NbTa2HfN4 in P2/m was studied in MACE-MPA-0 (machine-learned potential), where its formation energy equals -1.16 eV per atom.
ordered Sn0.5Si0.5O2 in Fmmm was studied in DFT (PBE), where its formation energy equals -1.96 eV per atom.
Within PBE+D3, MgCuS2 in P-6m2 (remark: doubtful: it includes the strain energy of another functional's geometry) is found to have a formation energy of -0.61 eV per atom.
Within DFT (PBEsol), Al2GaInO6 in R3 is found to have a formation energy of -2.44 eV per atom.
A 2D sheet of SiTe2 was studied in r2SCAN meta-GGA (remark: doubtful: it includes the strain energy of another functional's geometry), where its formation energy equals 0.07 eV per atom.
ZnCdCaS3 in P3m1 was studied in DFT (PBE), where its formation energy equals -1.04 eV per atom.
Within DFT (PBEsol), Lu2MoN2O2 in P-6m2 is found to have a formation energy of -1.88 eV per atom.
Within MACE-MPA-0 (machine-learned potential), SnTiPb2O6 in Amm2 is found to have a formation energy of -2.00 eV per atom.
LuSbBi in C2 was studied in rSCAN (remark: doubtful: it includes the strain energy of another functional's geometry), where its formation energy equals -0.58 eV per atom.
Within r2SCAN meta-GGA, TaSbO5 in P1 (P1 order with 67% unlike pairs) is found to have a formation energy of -2.23 eV per atom.
FeInPI in P4mm was studied in rev-vdW-DF2, where its formation energy equals 0.12 eV per atom.
Within DFT-LDA, Sc2InN3 in P-3m1 is found to have a formation energy of -1.58 eV per atom.